Calculated properties

* monoclinic La3RhIn (C2/m): r2SCAN number of electrons in occupied 5s states per In atom 1.2, band center ε_5s − E_F of occupied In states -5.32 eV, number of electrons in occupied 5p states per In atom 2.1, band center ε_5p − E_F of occupied In states -1.31 eV
* monoclinic CsMn3O6 (C2/m): r²SCAN+U cesium electric field gradient (V_zz) -16.4 ×10²¹ V/m², Cs quadrupolar asymmetry parameter η_Q 0.19, unsigned quadrupole coupling constant (QCC) of Cs 1.36 MHz, highest pure quadrupole resonance frequency of cesium 0.290 MHz
* tetragonal ScPt2Ga7 (I4/mmm): r2SCAN shear elastic modulus 45.2 GPa, modulus of elasticity 119 GPa, Poisson's ratio 0.32, calculated density 8.88 g/cm^3, bulk modulus (K) 108 GPa, universal anisotropy 0.34
* hexagonal La3NiAl3Ge2 (P-62m): r2SCAN Drude plasma energy ħΩ_p 2.16 eV, square root of the mean-square Fermi velocity 3.07 ×10⁵ m/s, ρλ 35.1 ×10⁻¹⁶ Ω m², smallest intraband plasma frequency 2.10 eV, max. plasma freq. 2.28 eV, resistivity scaling figure of merit ρλ for the best axis 31.2 ×10⁻¹⁶ Ω m²
* hexagonal CaSn5 (P6/mmm): r2SCAN (remark: metallic, and in good metals electrons carry most of the heat) Pugh's ratio B/G 4.64, longitudinal acoustic velocity 3.11 km/s, S-wave velocity V_S 1.27 km/s, average acoustic velocity 1.44 km/s, Debye temperature (Θ_D) 142 K, minimum lattice contribution to the thermal conductivity 0.35 W/mK
* rhombohedral ScVMn4 (R3m): r2SCAN Sc 3d partial density of states at the Fermi level per eV per Sc atom 0.62, V 3d partial density of states at the Fermi level per eV per V atom 0.55, Mn 3d partial density of states at the Fermi level per eV per Mn atom 0.54
* Ruddlesden-Popper K3Zn2F7: r2SCAN mean net atomic charge of K from Bader analysis 0.89 e, mean net atomic charge of Zn from Bader analysis 1.51 e, mean net atomic charge of F from Bader analysis -0.81 e
* monoclinic C32H32N2O3 (C2): r²SCAN+rVV10 distance between the nearest hydrogen and oxygen atoms 0.97 Å, distance between the nearest hydrogen and nitrogen atoms 1.01 Å, distance between the nearest carbon and hydrogen atoms 1.08 Å, distance between the nearest carbon and oxygen atoms 1.35 Å, nearest-neighbour spacing d(C–C) 1.37 Å, distance between the nearest carbon and nitrogen atoms 1.37 Å
* monoclinic YAl3N4 (Cm): r2SCAN r2SCAN E_g w/o SOC 2.99 eV
* cubic Ca2AgSb (Fm-3m): r²SCAN+rVV10 compression modulus 45 GPa
* cubic distrontium silicide: r²SCAN + SOC valence-band spin splitting 0.00 meV, valence-band linear Rashba/Dresselhaus spin-splitting coefficient 0.00 eV Å, spin-orbit-induced spin splitting in the conduction band 0.00 meV, k-linear conduction-band spin-splitting coefficient 0.00 eV Å
* monoclinic Co2Pt (C2/m): r2SCAN magnetisation μ_0M 1.35 T, P(E_F) -69 %